DFT results

m-Hf0.5Zr0.5O2 (111) slab in vacuum (P21/c, 5 cation layers), alternating planes of hafnium and zirconium, uptake of 3 H2O per 49 Å² cell on each face
functional: r²SCAN+rVV10
remark: this method missed its lab check
specific surface energy (mean of both faces, relative to the crystal and free H2O at 0 K): 0.12 J/m²
ΔE_ads per H2O vs. the bare slab (exothermic if negative): -1.554 eV

a free-standing (110) film of 6 cation layers cut from rutile (P42/mnm) TiO2, bare
functional: r²SCAN on r²SCAN+rVV10 geometries
remark: not checked against measurements
specific surface energy (mean of both faces): 0.63 J/m²
abs(E_vac(top face) − E_vac(bottom face)): 0.00 eV

m-HfO2 (001) slab in vacuum (P21/c, 6 cation layers), each surface carrying 1 added H2O per 26 Å²
functional: PBEsol on r²SCAN+rVV10 geometries
remark: the same calculation in r2SCAN+rVV10 missed its lab check
specific surface energy (mean of both faces, relative to the crystal and free H2O at 0 K): 0.42 J/m²
ΔE_ads per H2O vs. the bare slab (exothermic if negative): -2.097 eV

freestanding (100)-oriented ZrO2 thin film 4 cation layers thick, cut from the ferroelectric orthorhombic Pca2_1 phase, polar direction c, at the film's own equilibrium in-plane lattice, areas of the bulk-truncated cell, no surface passivation
functional: r²SCAN on r²SCAN+rVV10 geometries
remark: not checked against measurements
specific surface energy (mean of both faces): 1.83 J/m²
total energy relative to the bulk m-phase (P21/c): 786.2 meV per cation
parent bulk phase energy with the monoclinic (P21/c) bulk set to zero: 50.0 meV per cation
abs(E_vac(top face) − E_vac(bottom face)): 0.38 eV